Computed values

Crystal & Space group & System & Method & Remark & Result \\
\hline
quartz (SiO$_2$) & No. 154 & pair made of a Li interstitial defect and a C-for-O substitution, net magnetization 1 μB (q = +2), 2 μB (q = +1), metastable geometry for q = +2 & HISS & one charge is never the lowest (negative U); it has rearranged away from the named sites; the pair isn't bound at some charges; one vibration describes it poorly; such barriers missed their lab check, and real ones can be far lower & classical hole capture barrier at charge +1 from the configuration coordinate diagram 0.06 eV; Marcus barrier for hole capture in charge state +1 0.00 eV \\
diamond cubic Si & No. 227 & pair made of a substitutional Te dopant and a substitutional Pt dopant, net spin moment: 0 μB for charge +2, 1 μB for charge +1 & DD-r²SCAN & from an extrapolated curve; such barriers missed their lab check, and real ones can be far lower & classical electron capture barrier at charge +2 from the configuration coordinate diagram 1.29 eV \\
cubic diamond (C) & - & pair made of a H interstitial defect and a substitutional Al dopant, net spin moment: 0 μB for charge 0, 1 μB for charge -1 & DD-r²SCAN & the pair isn't bound at some charges; one vibration describes it poorly; the carrier changes its orbital on the way; from an extrapolated curve; such barriers missed their lab check, and real ones can be far lower & classical electron capture barrier at charge 0 from the configuration coordinate diagram 1.19 eV; ΔE$_b$ for e⁻ capture (Marcus), initial charge state 0 0.14 eV \\
A-La$_2$O$_3$ & - & Ni-for-La substitution, net spin moment: 6 μB for charge +3, 5 μB for charge +2 & HSE06 & the same atoms are lower as another defect; the spin is unsure; the host also self-traps holes; from an extrapolated curve; such barriers missed their lab check, and real ones can be far lower & classical hole capture barrier at charge +2 from the configuration coordinate diagram 0.06 eV; Marcus barrier for hole capture in charge state +2 0.07 eV \\
wurtzite GaN & No. 186 & pair made of a Zn-for-Ga substitution and a Cd-for-Ga substitution, net magnetization 1 μB (q = -1), 0 μB (q = -2), metastable geometry for q = -2 & r2SCAN & the pair isn't bound at some charges; such barriers missed their lab check, and real ones can be far lower & classical electron capture barrier at charge -1 from the configuration coordinate diagram 0.76 eV; ΔE$_b$ for e⁻ capture (Marcus), initial charge state -1 1.10 eV; Marcus barrier for hole capture in charge state -2 0.37 eV \\
4H-SiC & - & Al-for-C substitution, k configuration on the C sublattice, M(q = +5) = 0 μ_B, M(q = +4) = 1 μ_B & HSE06 & it has rearranged away from the named sites; an unsure charge correction; such barriers missed their lab check, and real ones can be far lower & classical hole capture barrier at charge +4 from the configuration coordinate diagram 0.09 eV; Marcus barrier for hole capture in charge state +4 0.09 eV \\
w-AlN & - & Os-for-Al substitution, net spin moment: 1 μB for charge 0, 2 μB for charge -1 & DD-r²SCAN & such barriers missed their lab check, and real ones can be far lower & classical electron capture barrier at charge 0 from the configuration coordinate diagram 0.97 eV; ΔE$_b$ for e⁻ capture (Marcus), initial charge state 0 0.91 eV \\
tetragonal SrTiO3 & I4/mcm & vacancy of Ti, net spin 1 μB at charge -1 and 0 μB at charge -2, in a metastable form at charge -1 & HSE06 & one charge is never the lowest (negative U); depends on the cell's size; may include a distortion of the host itself; such barriers missed their lab check, and real ones can be far lower & classical electron capture barrier at charge -1 from the configuration coordinate diagram 0.18 eV \\
HfZrO4 & Pc & Si on Hf's site next to a vacancy of O, on the O site with 2 Hf + 1 Zr neighbours at a mean 2.11 Å, net spin 0 μB at charge 0 and 1 μB at charge -1, in a metastable form at charge -1 & r2SCAN & it has rearranged away from the named sites; from an extrapolated curve; such barriers missed their lab check, and real ones can be far lower & classical electron capture barrier at charge 0 from the configuration coordinate diagram 0.09 eV; ΔE$_b$ for e⁻ capture (Marcus), initial charge state 0 0.09 eV \\
anatase (TiO$_2$) & - & N-for-O substitution, net magnetization 1 μB (q = +2), 0 μB (q = +1), metastable geometry for q = +1 & HISS & one charge is never the lowest (negative U); it has rearranged away from the named sites; a lower electronic state was found; one vibration describes it poorly; the host also self-traps holes; such barriers missed their lab check, and real ones can be far lower & classical hole capture barrier at charge +1 from the configuration coordinate diagram 1.22 eV; Marcus barrier for hole capture in charge state +1 0.68 eV \\
zinc-blende GaAs & No. 216 & Ag-for-Ga substitution, net spin moment: 2 μB for charge 0, 1 μB for charge -1 & r2SCAN & the carrier changes its orbital on the way; from an extrapolated curve; such barriers missed their lab check, and real ones can be far lower & classical hole capture barrier at charge -1 from the configuration coordinate diagram 0.13 eV \\
wurtzite ZnO & P63mc & vanadium (V, which isn't a vacancy) on Zn's site, net spin 1 μB at charge +2 and 2 μB at charge +1 & r2SCAN & from an extrapolated curve; such barriers missed their lab check, and real ones can be far lower & classical electron capture barrier at charge +2 from the configuration coordinate diagram 0.06 eV; ΔE$_b$ for e⁻ capture (Marcus), initial charge state +2 0.06 eV; Marcus barrier for hole capture in charge state +1 0.00 eV \\
α-Al$_2$O$_3$ & No. 167 & Bi-for-Al substitution, net spin moment: 0 μB for charge +2, 1 μB for charge +1 & r2SCAN & such barriers missed their lab check, and real ones can be far lower & classical hole capture barrier at charge +1 from the configuration coordinate diagram 0.06 eV; Marcus barrier for hole capture in charge state +1 0.02 eV \\
h-BN & - & Al-for-B substitution, net spin moment: 0 μB for charge 0, 1 μB for charge -1 & DD-r²SCAN & one charge is never the lowest (negative U); one vibration describes it poorly; from an extrapolated curve; such barriers missed their lab check, and real ones can be far lower & classical electron capture barrier at charge 0 from the configuration coordinate diagram 0.08 eV; ΔE$_b$ for e⁻ capture (Marcus), initial charge state 0 0.10 eV; Marcus barrier for hole capture in charge state -1 2.49 eV \\
monoclinic HfO$_2$ & No. 14 & pair made of a W-for-Hf substitution and a Si-for-Hf substitution, net magnetization 2 μB (q = 0), 1 μB (q = -1), metastable geometry for q = -1 & HISS & such barriers missed their lab check, and real ones can be far lower & classical electron capture barrier at charge 0 from the configuration coordinate diagram 0.01 eV; ΔE$_b$ for e⁻ capture (Marcus), initial charge state 0 0.01 eV \\
ZnGaInO$_4$ & No. 10 & pair made of a vacancy on the Zn sublattice and a Mg-for-Zn substitution, ordered cations, spin moment of 1 μB in the +1 charge state and 0 μB in the 0 charge state & HISS & one charge is never the lowest (negative U); from an extrapolated curve; such barriers missed their lab check, and real ones can be far lower & classical hole capture barrier at charge 0 from the configuration coordinate diagram 0.01 eV \\